Simulation summary

formula; symmetry; functional; result
La4PdN; C2/c; r²SCAN; "La 5d projected DOS at the Fermi level (states/eV per La atom) 1.11; La 4f projected DOS at the Fermi level (states/eV per La atom) 0.11; Pd 4d projected DOS at the Fermi level (states/eV per Pd atom) 0.18; N 2p projected DOS at the Fermi level (states/eV per N atom) 0.12"
monoclinic GaP3O9; P21/c; r²SCAN; "second-order elastic constant C44 50.9 GPa; second-order elastic constant C55 37.7 GPa; second-order elastic constant C66 31.1 GPa; second-order elastic constant C15 -1.2 GPa; second-order elastic constant C25 -3.7 GPa; second-order elastic constant C35 -11.4 GPa"
orthorhombic MgNiSiO4; Pnma; r²SCAN+U; ΔE_f -2.62 eV/atom
monoclinic ZnFe2AsO4; C2/c; r²SCAN+U; net spin moment 0.00 μB/atom